Simulation summary

At the revTPSS level, ordered HgTe0.75Se0.25 (P-43m) (remark: doubtful: it includes the strain energy of another functional's geometry) shows an E_mix (ref. HgTe and HgSe, both F-43m) of 7.142 meV/atom.